DFT results

[HSE06 hybrid DFT] MnB in Cmcm, Lu substituting for Mn, 8.33% Lu: density of states within about 0.4 eV of the Fermi level = 0.329 states/eV per atom, spin polarisation near the Fermi level = -20.82 %, net spin moment of the cell = 35.77 μB, largest spin moment on one atom = 3.571 μB
[r2SCAN meta-GGA] ScIrO4 in P2_1/c: density of states within about 0.4 eV of the Fermi level = 0.565 states/eV per atom
[WC] Sr2AuIn6 in P-3, neutral vacant Sr site (VSr), 27-atom supercell: density of states within about 0.4 eV of the Fermi level = 0.494 states/eV per atom
[DFT (PBEsol)] B2 CoGa in Pm-3m, Bi dopant on a Ga site (BiGa), 1/16 substitution: density of states within about 0.4 eV of the Fermi level = 0.613 states/eV per atom, spin polarisation near the Fermi level = 16.64 %, net spin moment of the cell = 4.739 μB, largest spin moment on one atom = 0.384 μB
[HSE06 hybrid DFT] CoNi6Ge4 in P3m1, neutral Ge interstitial, 33-atom cell (remark: doubtful: the average over energy may be far from the value at the Fermi level itself, and can even change the other way): density of states within about 0.4 eV of the Fermi level = 0.360 states/eV per atom
[HSE06 hybrid DFT] HfZrCTe in P63mc: density of states within about 0.4 eV of the Fermi level = 0.218 states/eV per atom
[mBEEF] Pt2CuAl in I4/mmm, Sn dopant on an Al site (SnAl), 1/8 substitution: density of states within about 0.4 eV of the Fermi level = 0.245 states/eV per atom
[HSE12s] MoIrSi in Pnma, neutral vacant Ir site (VIr), 24-atom supercell: density of states within about 0.4 eV of the Fermi level = 0.496 states/eV per atom
[r2SCAN meta-GGA] Ti2Ir2Au in P4/mbm, Pd dopant on an Ir site (PdIr), 1/12 substitution: density of states within about 0.4 eV of the Fermi level = 0.571 states/eV per atom
[TM] Hf2Pd in Fd-3m, neutral vacant Pd site (VPd), 24-atom supercell: density of states within about 0.4 eV of the Fermi level = 1.106 states/eV per atom
[SCAN] Mg3TiCo4 in P4/mmm: density of states within about 0.4 eV of the Fermi level = 0.709 states/eV per atom
[r2SCAN meta-GGA] Zr4VCN4 in P1: density of states within about 0.4 eV of the Fermi level = 0.388 states/eV per atom
[DFT (PBEsol)] Ga5N4As in R3m, neutral vacant N site (VN) (site 4 of 4), 30-atom supercell (remark: doubtful: it relaxed to a cell whose proportions differ from the given one's by over 8%): density of states within about 0.4 eV of the Fermi level = 0.215 states/eV per atom
[rSCAN] Sr3Mg3Ga8 in C2/m: density of states within about 0.4 eV of the Fermi level = 0.285 states/eV per atom
[DFT (PBEsol)] MgAu5As in P4/mmm: density of states within about 0.4 eV of the Fermi level = 0.362 states/eV per atom
[rev-vdW-DF2] TaW4Mo in P2_1/m: density of states within about 0.4 eV of the Fermi level = 0.425 states/eV per atom
[HSE06 hybrid DFT] LaZrGe in I4/mmm, neutral vacant Ge site (VGe), 30-atom supercell: density of states within about 0.4 eV of the Fermi level = 1.085 states/eV per atom
[DFT (PBEsol)] ScZr12Al3 in P4/mmm, neutral vacant Zr site (VZr) (site 4 of 5), 32-atom supercell: density of states within about 0.4 eV of the Fermi level = 1.054 states/eV per atom
[r2SCAN meta-GGA] Pt2Si in P31m, Co dopant on a Pt site (CoPt) (4-fold site), 1/18 substitution: density of states within about 0.4 eV of the Fermi level = 0.302 states/eV per atom
[r2SCAN meta-GGA] Sr2FeO3Cl in P4/nmm, N dopant on an O site (NO) (next to 1 Fe), 8.33% N substitution: density of states within about 0.4 eV of the Fermi level = 0.136 states/eV per atom, spin polarisation near the Fermi level = 18.74 %, net spin moment of the cell = 18.73 μB, largest spin moment on one atom = 3.982 μB
[r2SCAN meta-GGA] layered perovskite Sr2RuO4 in I4/mmm, H dopant on an O site (HO) (next to 1 Ru), 1/20 substitution (remark: doubtful: the average over energy may be far from the value at the Fermi level itself, and can even change the other way): density of states within about 0.4 eV of the Fermi level = 0.466 states/eV per atom
[v2-sregTM] Hf3Zr3NiBi2 in P31m, neutral vacant Zr site (VZr), 27-atom supercell: density of states within about 0.4 eV of the Fermi level = 0.856 states/eV per atom
[DFT-LDA] Ba2Mn2CoNiP4 in C222: density of states within about 0.4 eV of the Fermi level = 0.536 states/eV per atom, energy of mixing from BaMnCoP2 and BaMnNiP2 in the I-4m2 structure = -6.998 meV/atom
[AM05] Ba2TaRuO6 in Fm-3m, Sb dopant on a Ta site (SbTa), 1/4 substitution: density of states within about 0.4 eV of the Fermi level = 0.393 states/eV per atom, spin polarisation near the Fermi level = -41.76 %, net spin moment of the cell = 4.326 μB, largest spin moment on one atom = 0.842 μB
[r2SCAN meta-GGA] SrCaRu4Ga10 in C2/m: density of states within about 0.4 eV of the Fermi level = 0.470 states/eV per atom
[DFT (PBEsol)] AgSnSb in Pbca (remark: doubtful: the k-mesh, or the interpolation on it, may be too coarse): density of states within about 0.4 eV of the Fermi level = 0.401 states/eV per atom
[TM] BiSb3Te6 in C2, Br dopant on a Te site (BrTe) (site 3 of 6), 1/18 substitution (remark: doubtful: the cells may differ in a second way, such as a distortion that only some of them made, so their differences needn't come from the stated change): density of states within about 0.4 eV of the Fermi level = 0.531 states/eV per atom
[SCAN+rVV10] Zr5Sb3 in P63/mcm, neutral Sb interstitial, 48-atom cell: density of states within about 0.4 eV of the Fermi level = 0.704 states/eV per atom
[r2SCAN meta-GGA] NbNi5 in F-43m, neutral Ni vacancy (6-fold site), 24-atom cell: density of states within about 0.4 eV of the Fermi level = 1.044 states/eV per atom
[vdW-DF-C09] Cu8GaAl2 in P-1, Ni dopant on a Cu site (NiCu) (site 3 of 4), 1/24 substitution: density of states within about 0.4 eV of the Fermi level = 0.271 states/eV per atom
[r2SCAN meta-GGA] TiNbSi4 in C2/m, W dopant on a Nb site (WNb), 25% W substitution: density of states within about 0.4 eV of the Fermi level = 0.393 states/eV per atom
[r2SCAN meta-GGA] Nb2Fe3Co in R-3m, Pt dopant on a Co site (PtCo), 1/4 substitution: density of states within about 0.4 eV of the Fermi level = 1.006 states/eV per atom, spin polarisation near the Fermi level = 10.43 %, net spin moment of the cell = 36.51 μB, largest spin moment on one atom = 2.697 μB